{"compound": "amorphous HfO2 with 6.7 OH per nm²", "system": "reaction O-H* + InMe3 → O-InMe2* + CH4 (first ligand exchange), 1.19 nm² cell", "method": "RPBE//r2SCAN+rVV10", "remark": "not checked against measurements; one patch of a glass that a learned potential made", "E_ads before reaction (negative = bound) [eV]": -0.07, "ΔE from infinitely separated reactants to infinitely separated products [eV]": -1.06, "energy of the separated products relative to the separated reactants for the best site identified [eV]": -1.34, "reaction energy ΔE from non-interacting reactants to adsorbed products, desorption not included [eV]": -0.98, "volatile by-product desorption energy [eV]": -0.08}